1. anatase titanium dioxide (I41/amd), niobium-aluminum pair (NbTi–AlTi): HSE06 binding energy (positive if they attract) (Al_Ti(0) + Nb_Ti(+1) → Al_Ti–Nb_Ti(+1)) 0.07 eV, binding energy (positive if they attract) (Al_Ti(-1) + Nb_Ti(+1) → Al_Ti–Nb_Ti(0)) 0.12 eV
2. L21 Co2MnSi(1 1 0) surface, terminated by Co2MnSi over Co2MnSi: r2SCAN moment within spheres of topmost atoms (Co) 1.34 μB, moment within spheres of topmost atoms (Mn) 3.61 μB
3. tetragonal BaMn4O8(1 2 1) surface (I4/m), terminated by 3 O over Mn: r2SCAN moment within spheres of topmost atoms (Mn) 3.08 μB
4. rhombohedral Pd7P3(10-11) surface (R-3), terminated by Pd over P: r2SCAN surface energy 1.20 J/m²
5. bilayer ruthenate Ca3Ru2O7(1 0 0) surface, terminated by O over Ca: r2SCAN outer atoms move out from slab middle (O) -0.01 Å
6. monoclinic BaGa4Se7 (BGSe) (Pc), (0 1 0)-oriented surface, terminated by half a plane of Se over BaGaSe: r²SCAN+rVV10 surface energy 0.59 J/m²
7. monoclinic Bi3ScSe6(1 0 -1) surface (P21/m), terminated by Bi (out of BiSe) over Se (out of BiSe) and Se: r²SCAN+rVV10 empty surface states below conduction bottom 0.24 eV, tensile surface stress averaged over directions 0.9 N/m
8. bixbyite indium oxide, chlorine diffusing interstitially, q=-1: r2SCAN (remark: this method missed its lab check) migration barrier (in all three dimensions) 1.90 eV
9. orthorhombic Mn2CoGa(0 1 1) surface (Imm2), terminated by half a plane of Mn over Ga: r2SCAN work function 4.02 eV
10. rhombohedral MgB9N(01-12) surface (R-3m), terminated by Mg (out of MgN) over N (out of MgN) and B, from the bulk band edges: r2SCAN electron affinity 2.98 eV
11. AlTaO4 (C2/m), F on O's site, site 4i at 0.14 0 0.03: r²SCAN with HSE06 band edges zero phonon line (hole capture at charge 0) 4.82 eV, relaxation energy (hole capture at charge 0) 0.66 eV, mean phonon energy (hole capture at charge 0) 98 meV, lower bound on the Huang Rhys factor (hole capture at charge 0) 6.7, classical barrier to nonradiative capture (hole capture at charge 0) 6.55 eV, emission peak if radiative (hole capture at charge 0) 4.16 eV
12. C16H14FeN6S4 (P-1), (10-1) surface, ending in S over S (out of CS), C (out of CS), H, C and H3N, from the bulk band edges: r²SCAN+rVV10 ionization potential 5.05 eV
13. orthorhombic BaYAgSe3(1 3 0) surface (Cmcm), terminated by Ag over BaSe: r²SCAN+rVV10 surface energy 0.59 J/m²
14. β-gallium oxide (C2/m), vacancy-carbon pair (VO–CO): HSE06 net spin moment (charge +2) 0 μB, net spin moment (charge 0) 0 μB, net spin moment (charge -2) 0 μB
15. NbSi (Cmcm), (010) surface, ending in Si over Nb: r2SCAN outer atoms move out from slab middle (Si) 0.01 Å
16. clinoenstatite (MgSiO3) (P21/c), Mg migration by the vacancy mechanism, charge: 2, path: the easiest that leads in all three directions: r²SCAN on a learned potential's paths migration barrier in all three directions 3.36 eV